ωB97M-V//ωB97X-D3(BJ) predicts that the gas-phase dissociation Hacac⁻ → CH3C(CH)OH⁻ + CH3CO (parent molecule: acetylacetone (enol)) (remark: not checked against measurements; more diffuse functions might bind the anion more; the ion is at best metastable; a dipole-bound anion wouldn't show in this basis) has a dissociation energy at 0 K of 3.35 eV.

transition-state theory on r2SCAN+rVV10 predicts that tricarbonyl(trimethylenemethane)ruthenium adsorbed on amorphous SiO2 with 4.1 F per nm² (1.45 nm² cell, gas at 10 Pa) (remark: not checked against measurements; one patch of a glass that a learned potential made; the slab has a lower form) has a log10 of the equilibrium fractional coverage by the intact molecule, ignoring reactions (250 °C) of -7.4.

TASK on r2SCAN+rVV10 geometries predicts that a shorted capacitor of wurtzite Al0.67Sc0.33N (0001) between Al(001) electrodes (8 cation planes thick, ordered alloy with zigzag chains of the rarer cation, fcc Al strained to fit the film, abrupt single-domain model) (remark: the same calculation in r2SCAN+rVV10 missed its lab check; an electrode reconstructed; includes any change in the interface's bonding) has a change in the electron barrier on polarization switching (pointing away from the electrode minus toward it) of -0.80 eV.

HSE06 + Boltzmann transport with a constant mean free path predicts that Ge2Rh2Sr (space group I4/mmm, No. 139) (r2SCAN structure) (remark: the same calculation in r2SCAN missed its lab check; the mean Hall coefficient's sign depends on the scattering that is assumed) has an ordinary weak-field Hall coefficient at 295 K (negative if electron-like) (field along a) of 3.14 ×10⁻¹⁰ m³/C, an ordinary weak-field Hall coefficient at 295 K (negative if electron-like) (field along c) of -4.79 ×10⁻¹⁰ m³/C and an ordinary weak-field Hall coefficient at 295 K (negative if electron-like) (averaged over directions) of 0.493 ×10⁻¹⁰ m³/C.